First-principles data

hydroxylated α-Al₂O₃(0001) surface (15.3 bridging OH nm⁻²), reaction O-H* + ZrCp(NMe2)3 → O-Zr(C5H5)(NMe2)2* + HNMe2 (first ligand exchange), 1.37 nm² simulation cell | HSE06-D3(BJ)//r²SCAN+rVV10 (remark: not checked against measurements) | E_ads before reaction (negative = bound): -1.16 eV | reaction energy with both reactants and products at infinite separation: -0.91 eV | E(separated products, best site found) − E(separated reactants): -1.55 eV | reaction energy ΔE, separated reactants → adsorbed products (before desorption): -0.37 eV
reaction Ir(acac)3* → Ir(CH3C(O)CHC(CH2)O)(acac)2* + H* on Al/Ir-terminated IrAl(110), acac: acetylacetonate | RPBE//rev-vdW-DF2 (remark: the reactant is unbound in this method, so this means little) | energy barrier for the surface reaction from the adsorbed initial state: 0.40 eV
Mo + Pt system (two neutral atoms in free space), most stable electronic state found, E = 0 for the dissociated atoms | scalar-relativistic r²SCAN (remark: not checked against measurements) | two-body interaction energy at 0.35 Å separation: 10921.9 eV | two-body interaction energy at 0.4 Å separation: 7500.3 eV | two-body interaction energy at 0.45 Å separation: 5224.5 eV | two-body interaction energy at 0.5 Å separation: 3703.1 eV | two-body interaction energy at 0.6 Å separation: 2005.7 eV | two-body interaction energy at 0.7 Å separation: 1159.6 eV
alpha-SnO in #129, indium incorporated on the tin sublattice, charge -1, atom: O with 3 Sn at 2.17 to 2.19 Å and 1 In at 2.39 Å, 2.4 Å from the defect | DFT-r2SCAN | O Bader charge q (ground state): -1.31 e | Bader charge difference Δq of O (defective minus pristine crystal): 0.01 e
gaseous ZrBr2, name: zirconium dibromide | ωB97M-V//ωB97X-D3(BJ) (remark: not checked against measurements) | AIE: 7.15 eV | vertical electron affinity (VEA): 1.49 eV
Si₂H₆* → SiH₃SiH₂* + H* on Rh(111) precovered with 6.0 Cl/nm², periodic surface cell of 1.01 square nanometres | optB88-vdW//rev-vdW-DF2 (remark: the same calculation in rev-vdW-DF2 missed its lab check on clean surfaces' barriers; a bond is so stretched that an adsorbate may be little more than its pieces; an adsorbed state may be short-lived; the saddle has no imaginary mode on a rigid slab; the saddle is mainly another motion than the bond's breaking) | ETS − E(separately adsorbed products): 2.57 eV
antipolar orthorhombic (Pbca) ZrO2 with Cd on 6.25% of the cation sites and compensating vacancies on 3.12% of the O sites, stress-free, one quasi-random Zr30Cd2O62 cell | HSE06 on r²SCAN+rVV10 geometries (remark: not checked against measurements) | energy relative to the polar orthorhombic Pca2_1 phase: -10.5 meV per formula unit
ScSi in #63, ideal stoichiometry | r²SCAN + transition-state theory with r²SCAN vibrations (remark: this method missed its lab check on diffusion in compounds; a lower path may exist) | activation energy for net-transport (not tracer) diffusion of Si along the a axis at 300 °C: 4.82 eV | log10 D_Si (cm²/s) at 100 °C, ∥ a, net transport, not tracer: -64.4 | log10 D_Si (cm²/s) at 300 °C, ∥ a, net transport, not tracer: -41.7 | log10 D_Si (cm²/s) at 400 °C, ∥ a, net transport, not tracer: -35.4 | a-axis diffusion prefactor D0 for net transport of silicon, not tracer: 6 cm²/s | Va of D_Si parallel to the a-axis (net-transport diffusivity, not tracer): 0.33 atomic volumes
interstitial H in amorphous In-Ga-Zn oxide (In:Ga:Zn = 1:3:6) | HSE06 (relaxed in HSE06) (remark: a learned potential made the glass; not checked against measurements; only 16 of 32 sites gave a value; a larger cell would probably lower r2SCAN's barrier at some sites) | σ over sites of the lowest single-hop barrier for metal-bonded H to hydroxyl, charge -1: 0.33 eV
free-standing (110) film of 16 cation layers cut from zinc blende (F-43m) AlN, indices based on a 4.4 × 4.4 × 4.4 Å unit cell, bare surfaces | r²SCAN+rVV10 (remark: not checked against measurements) | mean effective coordination number CN_eff for cation plane 1 from the top surface and its counterpart from the bottom surface: 3.0 | mean effective coordination number CN_eff for cation plane 2 from the top surface and its counterpart from the bottom surface: 4.0 | mean effective coordination number CN_eff for cation plane 3 from the top surface and its counterpart from the bottom surface: 4.0 | mean effective coordination number CN_eff for cation plane 4 from the top surface and its counterpart from the bottom surface: 4.0 | mean effective coordination number CN_eff for cation plane 5 from the top surface and its counterpart from the bottom surface: 4.0 | mean effective coordination number CN_eff for cation plane 6 from the top surface and its counterpart from the bottom surface: 4.0
clean ruthenium (0001) surface, reaction Ru(EtCp)2 → C14H17Ru* + H* (by C-H scission; Ru(EtCp)2 = bis(ethylcyclopentadienyl)ruthenium) at a full inhibitor layer of benzenethiol (bound by PhSH → C6H5* + S* + ½ H2; 1.9 per nm²), less one molecule per cell,, in-plane cell area 1.57 nm², pressure of the gas 10 Pa | transition-state theory on r²SCAN+rVV10 (remark: not checked against measurements; an unconfirmed saddle; no path to this product was searched; the inhibitors move aside, over an unknown barrier; with estimated vibrations) | common logarithm of the rate coefficient for the reverse process (per second) at 250 °C: -0.1
H interstitial in amorphous Ga-Zn-O (Ga:Zn = 2:1), 168-atom model no. 5, EF = E_CBM, chemical potential from ½H₂ | HSE06 (relaxed in HSE06) (remark: a learned potential made the glass; the activation energy is too high, to judge by measurements) | formation plus migration energy for long-range diffusion, from the lowest-energy site, charge state +1: 1.01 eV
amorphous In-Zn-O with In:Zn = 1:1, O atom (bonded to 1 In and 2 Zn; 3.82 Å from the defect) at an O vacancy holding two H (charge +2; as one H on metal and a hydroxyl; the missing O was bonded to 4 In; nearest metals In at 1.9 Å, In at 2.2 Å, In at 2.3 Å, In at 2.3 Å and Zn at 3.5 Å) | DFT-r2SCAN (remark: not checked against measurements; a learned potential made the glass; without the cell's charged background, about 0.2 eV higher per unit of positive charge; with the core hole its sign may differ) | initial-state O 1s core-level shift (CLS) from the mean O binding energy in the defect-free film: -0.66 eV | initial-state ΔBE(O 1s) vs. the same atom without the defect: -0.14 eV
HfSiO₄ in #141, vacant hafnium site, charge +2, spin 1, about C2 symmetry, nucleus: Hf with 8 O at 2.11 to 2.29 Å, 4.23 Å from the atom with the most spin, mean of 2 alike | r²SCAN on HSE06 geometries (remark: the state is in doubt; the isotropic part lacks core polarization) | A_iso(¹⁷⁷Hf): -0.67 MHz | ¹⁷⁷Hf anisotropic hyperfine parameter b (A∥ = a + 2b): 0.07 MHz
the reaction HCl* → Cl* + H* on Al-terminated θ-CuAl2(001) | harmonic transition-state theory on optB88-vdW//rev-vdW-DF2 (remark: the same calculation in rev-vdW-DF2 missed its lab check on barriers) | decadic logarithm of the forward rate coefficient in s⁻¹ at 200 °C: 11.9 | decadic logarithm of the forward rate coefficient in s⁻¹ at 300 °C: 11.9 | decadic logarithm of the forward rate coefficient in s⁻¹ at 400 °C: 11.9 | 300 °C reverse rate constant per site at unit coverages, log10(k/s⁻¹): -1.7 | common logarithm of the reaction probability per molecule striking the surface from the gas at 300 °C: -0.4
a-InGaZnO (In:Ga:Zn = 1:2:1), In atom (bonded to 5 O; 3.07 Å from the defect) at interstitial H (charge +1; as a hydroxyl; nearest metals Ga at 2.4 Å, Ga at 2.4 Å, Zn at 2.4 Å, Ga at 2.7 Å and Zn at 2.9 Å) | DFT-r2SCAN (remark: not checked against measurements; a learned potential made the glass; without the cell's charged background, about 0.2 eV higher per unit of positive charge; with the core hole its sign may differ) | initial-state In 1s core-level shift (CLS) from the mean In binding energy in the defect-free film: -0.20 eV | initial-state ΔBE(In 1s) vs. the same atom without the defect: 0.19 eV